amorphous InGaZnO4 quenched at 270 K/ps, In atom (with a share of the trapped electrons; neighbours O at 2.08, 2.10 and 2.23 Å; nearest metal Zn at 2.66 Å; 1.57 Å from the defect) at an O vacancy holding one H (charge -1; as H on metal; the missing O was bonded to 1 In and 3 Zn; nearest metals In at 1.6 Å, In at 1.8 Å, Zn at 2.0 Å, Zn at 3.6 Å and In at 3.9 Å) by HSE06 on r²SCAN geometries (remark: such values missed their lab check, which had only other elements; a learned potential made the glass; metals trap two of the electrons, and in HSE06 such forms are almost never as stable as charge +1; includes a lasting rearrangement of the glass) → ¹¹⁵In quadrupole coupling C_Q (eQV_zz/h) 346 MHz, quadrupole asymmetry parameter η 0.88